Simulation summary

CdSnO₃ (cadmium metastannate) [R3̄c] (-1% biaxial strain parallel to (0001)) was studied in r²SCAN, where its median optical transition energy equals 8.844 eV, its E(ε) − E(0) equals 3.107 meV per atom and its average in-plane stress (tensile positive) equals -3.817 GPa.
Sn₂Ge₂SeSTe₂ [Pm] was studied in GGA-PBEsol, where its median optical transition energy equals 1.579 eV.
Within GGA-PBEsol, LiLuF₄ (LLF) [I4₁/a] is found to have a median optical transition energy of 12.33 eV.
BaAl₂TiO₆ [R3̄] was studied in r²SCAN, where its median optical transition energy equals 8.941 eV.
Within GGA-PBEsol, MgGa2Te4 [Fmm2] is found to have a median optical transition energy of 3.721 eV.
Na₂Li₂TiS₂O₂ [C2/m] was studied in r²SCAN, where its median optical transition energy equals 4.763 eV.
Within r²SCAN, K₂MgCl₂I₂ [I4/mmm] (external pressure of 1.5 GPa) is found to have a median optical transition energy of 8.746 eV.
CaNiF₆ [R3̄] (+3.6% biaxial strain parallel to (112̄0)) was studied in r²SCAN, where its median optical transition energy equals 5.209 eV, its E(ε) − E(0) equals 4.537 meV per atom and its average in-plane stress (tensile positive) equals 1.986 GPa.
ZnGeF₆ (zinc hexafluorogermanate) [P3̄1c] was studied in r²SCAN, where its median optical transition energy equals 14.60 eV.
Within GGA-PBEsol, BeZn₃TeS₃ [Ima2] is found to have a median optical transition energy of 5.628 eV and an energy relative to the R3m ordering of 7.658 meV per atom.
LuSbO4 [I41/amd] was studied in r²SCAN, where its median optical transition energy equals 8.944 eV.
Within r²SCAN-L, normal spinel magnesium aluminum oxide (-1.5% uniaxial strain parallel to [111]) is found to have a median optical transition energy of 13.37 eV.
chalcopyrite CuBSe₂ was studied in DFT-LDA, where its median optical transition energy equals 4.559 eV.
La₂ScAlO₆ [I4/m] (in the unit cell of La₂LuAlO₆) was studied in r²SCAN, where its median optical transition energy equals 8.494 eV.
PbGe2SSe2 [Imm2] (at 2 GPa) was studied in AK13, where its median optical transition energy equals 2.947 eV.
Within HSE06+BSE, CaHfPb₂O₆ [F4̄3m] is found to have a median optical transition energy of 6.497 eV.